DFT results

* O vacancy–H complex near the amorphous Al2O3/bixbyite In2O3(001) interface, 1.2 Å into the amorphous Al2O3 from interface 1: HISS (remark: one site in one model; shallow levels aren't counted; the passivant doesn't stay bonded at the defect; includes a wider rearrangement of the stack; its depth differs with its charge) stable charge across the gap of bixbyite In2O3 3 e
* gas-phase oxidative addition MoCp2 + H2O → MoHCp2(OH): r²SCAN-D4//ωB97X-D3(BJ) (remark: the same calculation in ωB97M-V missed its lab check on transition metals' reaction enthalpies) reaction enthalpy at 298 K -93.9 kJ/mol
* the gas-phase dissociative ionization e⁻ + Nb(NtBu)(OH)2 → Nb(NtBu)(OH) + OH⁺ + 2 e⁻: ωB97M-V//ωB97X-D3(BJ) (remark: not checked against measurements; a ground state's spin is unsure) thermochemical threshold energy at 0 K 18.36 eV
* Hf0.5Zr0.5O2 (polar orthorhombic, Pca2_1) co-doped with Al on 6.25% and Sc on 6.25% of cation sites, with charge-compensating vacancies on 3.12% of the O sublattice, stress-free, one quasi-random Hf14Zr14Al2Sc2O62 cell: r²SCAN+rVV10 (remark: not checked against measurements; a more distorted form of the stress-free polar phase is lower) mean optical permittivity 4.76